With r2SCAN+U, we obtain for Sr<sub>3</sub>Ti<sub>5</sub>O<sub>12</sub> (strontium titanium oxide) (#15) an electron effective mass of 4.80 electron masses. With r²SCAN, we obtain for Na<sub>2</sub>PmBiS<sub>4</sub> (sodium promethium bismuth sulfide) (#10) an electron effective mass of 0.42 electron masses. Calculations on Mn(AsF6)2 (P-1) with r2SCAN+U+rVV10 yield an electron effective mass of 0.87 electron masses. With r2SCAN+rVV10, we obtain for CsCuCl<sub>6</sub> (cesium copper chloride) (#2) an electron effective mass of 5.50 electron masses. With r2SCAN+U, we obtain for FeOF (#26) an electron effective mass of 23.00 electron masses. With r²SCAN, we obtain for AlTaO4 (Pnc2) an electron effective mass of 4.30 electron masses. With r2SCAN+rVV10, we obtain for Pb<sub>2</sub>Cu<sub>2</sub>Br<sub>7</sub> (lead copper bromide) (#12) an electron effective mass of 7.30 electron masses. With r2SCAN+rVV10, we obtain for Ba<sub>2</sub>ZnP<sub>2</sub> (barium zinc phosphide) (#72) an electron effective mass of 0.49 electron masses. Calculations on La2BiAs3 (Imm2) with r2SCAN+rVV10 yield an electron effective mass of 0.24 electron masses. Calculations on pyrochlore Tc<sub>2</sub>Dy<sub>2</sub>O<sub>7</sub> with r²SCAN yield an electron effective mass of 5.00 electron masses. Calculations on C<sub>9</sub>H<sub>15</sub>N<sub>3</sub>O (#2) with r2SCAN+rVV10 yield an electron effective mass of 3.90 electron masses. Calculations on NaCaScBr<sub>6</sub> (sodium calcium scandium bromide) (#163) with r2SCAN+rVV10 yield an electron effective mass of 8.70 electron masses. With r2SCAN+rVV10, we obtain for K2Na3TlBr6 (C2/m) an electron effective mass of 0.92 electron masses. Calculations on Ce4AuN4Br3 (Amm2, No. 38) with r²SCAN yield an electron effective mass of 46.00 electron masses. With r2SCAN+rVV10, we obtain for Cs<sub>2</sub>SrPaSe<sub>4</sub> (cesium strontium protactinium selenide) (#10) an electron effective mass of 3.70 electron masses. With r²SCAN, we obtain for Cs<sub>2</sub>NaAlH<sub>6</sub> (cesium sodium aluminum hydride) (#225) an electron effective mass of 0.40 electron masses. With r²SCAN, we obtain for Ba<sub>3</sub>F<sub>8</sub> (barium fluoride) (#8) an electron effective mass of 33.00 electron masses. With r2SCAN+rVV10, we obtain for K2Rh2USe6 (C2/m, No. 12) an electron effective mass of 1.50 electron masses. With r²SCAN, we obtain for CaSbF5 (C2/c) an electron effective mass of 2.80 electron masses. With r²SCAN, we obtain for Li<sub>2</sub>Cr<sub>2</sub>O<sub>7</sub>·2H<sub>2</sub>O (#15) an electron effective mass of 6.70 electron masses. Calculations on C6H2ClLi2N9 (P1) with r2SCAN+rVV10 yield an electron effective mass of 1.80 electron masses. With r2SCAN+rVV10, we obtain for C<sub>6</sub>H<sub>8</sub>N<sub>12</sub>Zn (#2) an electron effective mass of 6.70 electron masses. Calculations on Ba2LuUO6 (Fm-3m) with r2SCAN+U yield an electron effective mass of 4.60 electron masses. Calculations on Rb4PoO4 (P-1) with r²SCAN yield an electron effective mass of 5.90 electron masses.